Calculated properties

* amorphous InGaZnO_x (In/Ga/Zn molar ratio 1/4/1), Ga atom (with a share of the trapped electrons; neighbours O at 1.85, 1.91 and 1.92 Å; nearest metal Ga at 2.37 Å; 1.66 Å from the defect) at an O vacancy holding one H (charge -1; as H on metal; the missing O was bonded to 3 Ga; nearest metals Ga at 1.7 Å, Ga at 1.7 Å, Ga at 1.7 Å, Ga at 3.5 Å and Ga at 3.7 Å): r2SCAN ΔSCF (remark: not checked against measurements; a learned potential made the glass; metals trap two of the electrons, and in HSE06 such forms are almost never as stable as charge +1; without the cell's charged background, about 0.2 eV higher per unit of positive charge) core-level Ga 2p binding-energy shift (relative to its element's mean in the defect-free film) -0.60 eV
* ZnTe [F-43m, #216], sheared along [1-10] on (111), cell otherwise free to relax: PBEsol (remark: not checked against measurements; another distortion may set in much earlier) engineering shear strain at the peak stress 35 %
* 4H-SiC [P63mc], Al on Si's site next to P on Si's site, 4H polytype, charge 0, on the Si site with 4 C at 1.88 to 1.89 Å: r2SCAN Bader charge of Si (mean over 3 atoms 4.1 Å from the defect's centre) 2.74 e, Bader charge of Si (one atom 4.6 Å from the defect's centre) 2.74 e
* low-density a-InGaZnO<sub>4</sub> model with ρ = 4.75 g·cm⁻³, nearest metal to an H on metal at an O vacancy holding one H (charge -1; with two electrons trapped on metals): HSE06 on r2SCAN geometries (remark: such values missed their lab check; a learned potential made the glass; most sites may ionize in a larger cell; some sites include a lasting rearrangement of the glass; most sites are probably less stable than at charge +1) size of the quadrupole coupling C_Q of ⁷¹Ga (mean over 17 sites where that is Ga) 17.4 MHz, size of the quadrupole coupling C_Q of ⁷¹Ga (lowest of 17 sites where that is Ga) 8.1 MHz, size of the quadrupole coupling C_Q of ⁷¹Ga (highest of 17 sites where that is Ga) 31.3 MHz, scatter (1σ) of the size of the quadrupole coupling C_Q of ⁷¹Ga (over 17 sites where that is Ga) 7.2 MHz
* NH<sub>2</sub>-terminated α-cristobalite SiO<sub>2</sub>(101) (4.9 NH<sub>2</sub>/nm²), band of the N-H stretch of weakly hydrogen-bonded NH2 bonded to Hf and Si (the higher in wavenumber of 2 such; one mode per cell) at the reacting site after the step N-H* + Hf(NEtMe)4 → N-Hf(NEtMe)3* + HNEtMe, cell area 1.6 nm²: rev-vdW-DF2 (remark: one of several forms of this termination; the product may have lower forms) mean length of the stretching bonds 1.030 Å
* reaction Al(N(CH3)2)3* → Al(N(CH3)2)2* + N(CH3)2* on Al/Ni-terminated NiAl(110) precovered with 3.0 (Cp) per nm², surface cell area 1.64 nm²: RPBE//rev-vdW-DF2 (remark: the layer rearranges into a higher form than its reference, and a lower one may exist; it binds differently on the clean surface) energy of the transition state less that on the clean surface, both relative to the gas 2.47 eV
* third transition state in the aqueous cleavage of the Si-O bond of Si(CH3)F2-OSiH3 (a cluster model of a low-k organosilicate) by HF, 3 further explicit waters, etchant at 1 mol/L, associative path; at this point: Si-O breaks: B3LYP-D4/C-PCM Si-O distance (bond to the leaving group) 2.263 Å, magnitude of the imaginary frequency 123 cm-1
* a-Al-Sn-Zn-O (Al:Sn:Zn = 1:2:4) containing an H_i defect, mean across sites: HSE06 (remark: a learned potential made the glass; not checked against measurements; some of its traps are shallow in r2SCAN, and may ionise in a larger cell) energy as a hydroxyl beside two trapped electrons less that as a hydride (charge -1) -0.76 eV
* the reaction Ru(CH2CHCHCH2)(PhEt)* → Ru(cyclo[C(CH2CH2)CHCHCHCHCH])(CH2CHCHCH2)* + H* on Ru(10-15) precovered with 5.9 NH per nm², 1.69 nm² cell, PhEt: ethylbenzene: harmonic transition-state theory on r2SCAN+rVV10//rev-vdW-DF2 (remark: the same calculation in rev-vdW-DF2 missed its lab check on clean surfaces' barriers; the barrier may be far too high, as the path may not begin at the reactant's lowest pose; the layer rearranges into a higher form than its reference, and a lower one may exist; the search may have missed a lower arrangement of the layer; may be too fast, as any rise to the separated fragments isn't counted) log10 of the reaction probability per collision from the gas (300 °C, if the layer doesn't block it) 0.0
* luzonite Ga3AlAs4 [P-43m], C on As's site, an ordered alloy: r2SCAN with HSE06 band edges (remark: this method missed its lab check) highest stable charge 0.00 e, lowest stable charge -1 e
* clean Pt(111), Al atom (bonded to 9 Pt of the surface) of the adsorbed product of the step AlMe2* → AlMe* + Me* (earlier: AlMe3 monomer dissociates at its bond to Me), at a coverage of 0.94/nm²: RPBE ΔSCF on r2SCAN+rVV10 geometries (remark: not checked against measurements; one Me had left the Al atom beforehand, which the equation doesn't show; the program warned about the relaxation's electronic state; the product may have lower forms) core-level Al 2p3/2 binding-energy shift (relative to Al bonded to 3 C in gaseous AlMe3, after adding the adsorbate-free surface's work function) -0.95 eV
* bare (111) surface of cubic bixbyite In<sub>2</sub>O<sub>3</sub>, surface In atom (bonded to 5 O, and to Cl of the adsorbate; 0.9 Å below the adsorbate-free surface's top heavy atom) beside intact adsorbed HfCl4, at a coverage of 0.56/nm²: r2SCAN+rVV10 (remark: partly dissociated, with a bond stretched by over 18%; at best metastable, as a reacted form is lower) shortest bond length In-O 2.13 Å, longest bond length In-O 2.34 Å, bond length In-Cl (to the adsorbate) 2.66 Å
* adsorbed I2 on the Al-terminated ZrAl<sub>3</sub>(110) slab in the D0₂₃ structure: detailed balance with unit sticking on rev-vdW-DF2 (remark: this method missed its lab check on binding energies; some starts fell apart, so it may be short-lived) log10 of the desorption rate constant in s⁻¹ (200 °C) -0.5, log10 of the desorption rate constant in s⁻¹ (300 °C) 2.3, log10 of the desorption rate constant in s⁻¹ (400 °C) 4.1
* hydroxyl-covered anatase TiO<sub>2</sub>(001) with a terminal OH density of 4.7 × 10¹⁴ cm⁻², F atom (bonded to Si; one of 2 alike) of intact adsorbed SiF4, at a coverage of 0.78/nm²: r2SCAN on r2SCAN+rVV10 geometries (remark: the real surface's full reconstruction is left out) Bader charge of F (ground state) -0.82 e, Bader charge of F (with the core hole, counting its charge) 0.01 e, adsorbate's gain of Bader electrons with the core hole (which overstates the charge transfer) 0.14, range of the initial-state F 1s shifts over the like atoms (highest less lowest) 0.20 eV
* PtSi [Pnma, #62], isolated [100] wire in vacuum, 0.98 nm in diameter,, 28 atoms per unit cell, composition Pt<sub>14</sub>Si<sub>14</sub>, T = 300 K, transport along the wire axis: r2SCAN (remark: not checked against measurements; partly reconstructed from the ideal cut) ballistic conductance (Fermi level shifted by -0.2 eV) 3.96 G₀, ballistic conductance (Fermi level shifted by -0.1 eV) 3.68 G₀, ballistic conductance (Fermi level shifted by +0.1 eV) 3.30 G₀, ballistic conductance (Fermi level shifted by +0.2 eV) 3.54 G₀
* gaseous AsH2(NCO), name: (isocyanato)arsine: binary-encounter-Bethe (BEB) theory on G0W0 levels//ωB97X-D3(BJ) (remark: this method missed its lab check) peak total electron-impact ionization cross section 9.12 Å²
* F segregated to the Σ3 (111)[1-10] symmetric tilt GB in body-centred cubic W, at interstitial sites, 1.44 atoms nm⁻² of solute: PBEsol + Landauer transport (remark: the same calculation in r2SCAN missed its lab check on pure metals' clean boundaries; may not be converged) specific resistance added to the clean boundary's -0.14 fΩ m², specific resistance 1.27 fΩ m², mean electron reflection probability 54.2 %, Landauer conductance per area 0.4254 ×10¹⁵ S/m²
* a-Ta<sub>2</sub>O<sub>5</sub> with OH coverage of 4.7 nm⁻², surface O atom (bonded to 2 Ta, and to Zr of the adsorbate; 2.6 Å below the adsorbate-free surface's top heavy atom) beside the adsorbed product of the step O-Zr(NMe2)3* + H2O → O-Zr(NMe2)2(OH)* + HNMe2 (earlier: Zr(NMe2)4 binds at O-H and loses NMe2 as HNMe2), at a coverage of 0.79/nm²: r2SCAN+rVV10 (remark: one small patch, and a learned potential made the glass; the surface is metastable, as it has a lower form; one NMe2 had taken a further hydrogen beforehand, which the equation doesn't show; the product may have lower forms) shortest bond length O-Ta 1.83 Å, longest bond length O-Ta 2.24 Å, bond length O-Zr (to the adsorbate) 2.36 Å
* gaseous RhFCl2, name: dichlorofluororhodium: G0W0@ωB97X-D3(BJ)//ωB97X-D3(BJ) (remark: not checked against measurements) binding energy of occupied level 13 (counted from the highest, with levels of like energy grouped) 13.8 eV, binding energy of occupied level 14 (counted from the highest, with levels of like energy grouped) 13.9 eV, binding energy of occupied level 15 (counted from the highest, with levels of like energy grouped) 14.2 eV, binding energy of occupied level 16 (counted from the highest, with levels of like energy grouped) 14.2 eV, binding energy of occupied level 17 (counted from the highest, with levels of like energy grouped) 14.5 eV, binding energy of occupied level 18 (counted from the highest, with levels of like energy grouped) 14.8 eV
* amorphous In-Ga mixed oxide with a molar In-to-Ga ratio of 1:2, Ga atom (bonded to 4 O at 1.77 to 1.91 Å), quenched, defect-free, sample ID 5: r2SCAN with semicore states (remark: such values missed their lab check; a learned potential made the glass) quadrupole coupling C_Q of ⁷¹Ga 26.2 MHz
* HI* → H* + I* on CO-precovered Ir(111) (7.8 CO/nm²), surface cell area 1.03 nm²: RPBE//rev-vdW-DF2 (remark: not checked against measurements; the layer rearranges into a higher form than its reference, and a lower one may exist; an adsorbed state may be short-lived) reaction energy (each species adsorbed separately) -1.48 eV
* pristine (-111) facet of m-ZrO<sub>2</sub>, surface Zr atom (bonded to 6 O, and to Co of the adsorbate; 1.1 Å below the adsorbate-free surface's top heavy atom) beside intact adsorbed CoCp(CO)2, at a coverage of 0.75/nm²: r2SCAN+rVV10 shortest bond length Zr-O 2.08 Å, longest bond length Zr-O 2.27 Å, bond length Zr-Co (to the adsorbate) 3.34 Å
* θ_O = 0.5 ML on Mo(110), threefold hollow sites, (2×1), band of the bend of OH bonded to three Mo (mixed with the Mo-O stretch of OH bonded to three Mo; the lower in wavenumber of 2 such; one mode per cell) at the reacting site after the step H2O → OH* + H* (H2O dissociates at a bond to H), cell area 1.1 nm²: rev-vdW-DF2 (remark: such values missed their lab check in r2SCAN+rVV10; the product may have lower forms) harmonic wavenumber 589 cm-1
* fluorinated (-111)-oriented slab of monoclinic ZrO<sub>2</sub> with 18.0 × 10¹⁴ fluorine atoms per cm², reaction Zr(CH3COO)2* + 2 F* → Zr vacancy + ZrF2(CH3COO)2(g) at a top Zr atom (originally bonded to 6 F; already out on the surface, 6.4 Å from its lattice site), 1.33 nm² supercell with the surface rebuilt: RPBE//r2SCAN+rVV10 (remark: not checked against measurements; the surface has many rebuilt forms, and lower ones may exist; the surface is metastable, as it has a lower form) desorption energy of the etch product 0.00 eV